{"compound": "TlI (thallium iodide)", "system": "nanosheet, under an in-plane biaxial strain of +0.5%", "method": "DFT-PBEsol", "electron affinity [eV]": 2.64}
{"compound": "Hf2Zr3S10", "system": "sheet, -2.4% biaxial strain in its plane", "method": "DFT-PBE", "electron affinity [eV]": 5.35}
{"compound": "SnPt2Se6", "system": "sheet", "method": "DFT-r2SCAN", "electron affinity [eV]": 4.49}
{"compound": "SiPH₆F", "system": "nanosheet", "method": "PBE+D3", "remark": "doubtful", "electron affinity [eV]": 1.88}
{"compound": "Bi₃SbSe₂Te₄", "system": "nanosheet, under an in-plane biaxial strain of -0.75%", "method": "PBE+rVV10L", "remark": "doubtful", "electron affinity [eV]": 4.66}
{"compound": "Ga₃Se₂S", "system": "nanosheet", "method": "AM05", "electron affinity [eV]": 3.81}
{"compound": "BO₂N", "system": "nanosheet, +1% in-plane uniaxial strain perpendicular to the shortest lattice vector, other dimensions fixed", "method": "DFT (LDA)", "remark": "doubtful", "electron affinity [eV]": 7.45}
{"compound": "WMoNb₂S₈", "system": "nanosheet", "method": "DFT-PBE", "electron affinity [eV]": 5.82}
{"compound": "BiCdS₂Cl", "system": "nanosheet", "method": "WC", "electron affinity [eV]": 4.63}
{"compound": "PtZrSSe3", "system": "sheet", "method": "DFT-PBE", "remark": "doubtful", "electron affinity [eV]": 4.83}
{"compound": "HfSSe", "system": "nanosheet", "method": "DFT-PBEsol", "electron affinity [eV]": 5.03}
{"compound": "Pt4Tl2Bi3Cl3", "system": "sheet", "method": "RPBE", "remark": "doubtful", "electron affinity [eV]": 3.50}
{"compound": "Bi₂Te₃ (bismuth telluride)", "system": "nanosheet", "method": "HSE06@PBE", "electron affinity [eV]": 4.15}
{"compound": "BiTeCl (bismuth tellurochloride)", "system": "nanosheet", "method": "HSE06+D3(BJ)", "remark": "doubtful", "electron affinity [eV]": 3.85}
{"compound": "WTe2", "system": "sheet", "method": "LAK", "electron affinity [eV]": 3.24}
{"compound": "PbO (lead(II) oxide)", "system": "nanosheet, uniaxially strained by +1% along a shortest lattice vector", "method": "DFT-PBEsol", "electron affinity [eV]": 2.05}
{"compound": "BSb (boron antimonide)", "system": "nanosheet", "method": "WC", "electron affinity [eV]": 4.15}
{"compound": "Pt₂S₃Se", "system": "nanosheet", "method": "HSEsol", "remark": "doubtful", "electron affinity [eV]": 4.20}
{"compound": "Sn₂Zr₂TeS₃Se₄", "system": "nanosheet", "method": "HSE06@PBE", "remark": "doubtful", "electron affinity [eV]": 5.65}
{"compound": "BiSbTe₃", "system": "nanosheet", "method": "PBE+D3", "electron affinity [eV]": 4.28}
{"compound": "SnZrS₄", "system": "nanosheet", "method": "rev-vdW-DF2", "electron affinity [eV]": 6.57}
{"compound": "MnSb₂F₁₂", "system": "nanosheet", "method": "HSE03", "electron affinity [eV]": 5.47}
{"compound": "Pb₂SSe", "system": "nanosheet, in-plane uniaxial ε = -1%, ⊥ shortest lattice translation", "method": "DFT-PBE", "remark": "doubtful", "electron affinity [eV]": 3.02}
{"compound": "ZrHfS₄", "system": "nanosheet, +3% in-plane uniaxial strain perpendicular to the shortest lattice vector, other dimensions fixed", "method": "PBE0@PBE", "electron affinity [eV]": 4.42}
{"compound": "AsI₃ (arsenic triiodide)", "system": "nanosheet", "method": "DFT-HSE06", "electron affinity [eV]": 3.95}
{"compound": "BiSbSeTe₂", "system": "nanosheet", "method": "HSE06@PBE", "remark": "doubtful", "electron affinity [eV]": 4.30}
{"compound": "SnSb₂Se₂Te₂", "system": "nanosheet", "method": "rSCAN", "remark": "doubtful", "electron affinity [eV]": 4.30}
{"compound": "Bi₄S₃Te₃", "system": "nanosheet, in-plane uniaxial ε = +3%, ⊥ shortest lattice translation", "method": "DFT-HSE06", "remark": "doubtful", "electron affinity [eV]": 4.31}
{"compound": "ZnMgPI", "system": "nanosheet", "method": "PBE+D3(BJ)", "remark": "doubtful", "electron affinity [eV]": 2.20}
{"compound": "HfS₂ (hafnium disulfide)", "system": "nanosheet", "method": "DFT-PBE", "electron affinity [eV]": 5.09}
{"compound": "InSe", "system": "sheet", "method": "DFT-PBEsol", "electron affinity [eV]": 4.36}
{"compound": "Cu₂WS₄ (copper tungsten sulfide)", "system": "nanosheet, in-plane uniaxial ε = +2%, ⊥ shortest lattice translation", "method": "DFT-HSE06", "electron affinity [eV]": 3.93}